| formula | symmetry | system | theory | calculated band gap [eV] |
|---|---|---|---|---|
| TaNbC | P3m1 | (11-20) surface, 4.7 Å film | rev-vdW-DF2 | 0.00 |